DFT results

Calculations on the reaction Si-CH3 + NH3 → Si-NH2 + CH4 of one molecule with one Si-CH3 bond in porous organosilicate glass (SiCOH) with two methyl groups to three Si (modelled as Si27C18O45H54) (at one 1.83 Å bond picked as typical, with the attacked Si bonded to 3 O and 1 C, and the leaving C to 3 H and 1 Si at angles of 110°, 110° and 112° to the bond) with r2SCAN on r2SCAN+rVV10 geometries (remark: the same calculation in r2SCAN+rVV10 missed its lab check on reaction energies; the glass is a bond-switching model) yield a reaction energy E_rxn (w.r.t. the isolated molecule and bare glass, by-product outgassed, negative if downhill) of -0.70 eV.